First-principles data

crystal  system  functional  shortest As–In bond [angstrom]  longest As-In bond distance [angstrom]
clean InAs(110) slab  surface As atom (bonded to 3 In; level with the surface's top heavy atom; one of 6 alike)  r2SCAN+rVV10  2.61  2.66